Simulation summary

[the study of a defect in HSE06 (in r2SCAN+rVV10's lattice)] In₂GeSe₄ in C2/m, #12, platinum atom occupying a germanium lattice site: donor ionisation energy EC − ED calculated with HSE06 = 0.41 eV, distance of the deepest charge transition level from the closer band edge, calculated with HSE06 = 0.20 eV
[RPBE] hafnium zirconium nitride HfZrN in Pmn2₁, #31, (011)-oriented surface (remark: on the Zr side of (011), next to Zr): DFT-RPBE transition state energy for dissociative chemisorption of N₂ = -1.061 eV